Calculated properties

r2SCAN gives Pd at the coincidence boundary between Cu (111) and hexagonal wurtzite AlN (0001) terminated by Al (most stable site, one solute atom per 0.72 nm², matched at 13:9 surface cells, rotated by 13.9°, AlN strained by -2.2% and -2.2%) (remark: an idealized interface, with no sites tried inside the AlN) a shortest Pd-Cu distance from the solute of 2.56 Å, a shortest Pd-Al distance from the solute of 2.65 Å, a shortest Pd-N distance from the solute of 3.19 Å, a Bader charge of the Pd solute of -0.91 e and a Voronoi volume of the Pd solute of 13.3 Å³.